With r²SCAN+D3(BJ), we obtain for ordered GaSe0.5S0.5 (space group R3m, No. 160) an electron band mass of 0.40 m₀. With PBEsol+D3(BJ), we obtain for AlGa2In3N6 (space group Cm, No. 8) an electron band mass of 0.09 m₀. With DFT (PBE), we obtain for NaO (space group Immm) an electron band mass of 0.77 m₀. Calculations on ordered Sc0.5In0.5N (space group C2/m, No. 12) (+1% (001) biaxial strain, out-of-plane dimension fixed) with DFT (LDA) yield an electron band mass of 0.44 m₀. Calculations on AlInPAs (space group Pmm2, No. 25) (+3% shear deformation between [100] and [001]) with rSCAN yield an electron band mass of 0.30 m₀. With DFT (PBEsol), we obtain for PbCu2O2 (space group C2/c, No. 15) (+3.38% shear deformation between [001] and [010]) an electron band mass of 0.40 m₀. Calculations on TiGa2O5 (space group C2/c, No. 15) (uniaxial [010] strain of +0.8%) with optB88-vdW yield an electron band mass of 1.18 m₀. Calculations on Sn2O3 (ditin trioxide) (space group P21/c, No. 14) with DFT (PBEsol) yield an electron band mass of 0.96 m₀.